Simulation summary

Na2UO2(P2O7) (space group Pna21)
functional: r2SCAN meta-GGA
compression modulus: 59 GPa

Ce4CO3 (space group R-3m)
functional: r2SCAN meta-GGA
mean net atomic charge of Ce from Bader analysis: 1.57 e
mean net atomic charge of C from Bader analysis: -1.92 e
mean net atomic charge of O from Bader analysis: -1.45 e

Dy3Zn11 (space group Immm)
functional: r2SCAN meta-GGA
number of 5d electrons per dysprosium atom in filled states: 3.0
mean energy of the filled dysprosium 5d states measured from the Fermi level: -2.18 eV
number of 3d electrons per zinc atom in filled states: 10
mean energy of the filled zinc 3d states measured from the Fermi level: -7.51 eV

Sr2PtHfO6 (space group Fm-3m)
functional: HSE06 hybrid DFT
computed E_g: 3.74 eV